Formula	Case	Method	Remark	Ta segregation energy relative to the central layer of the film, negative for favorable segregation [eV per Ta]
a free-standing (-111) film of 6 cation layers cut from monoclinic (P21/c) ZrO2	bare, doped with 1 Ta for Zr and 1 N for O per 44 Å² cell, dopants in the second cation layer	r2SCAN on r2SCAN+rVV10 geometries	the same calculation in r2SCAN+rVV10 missed its lab check	-0.200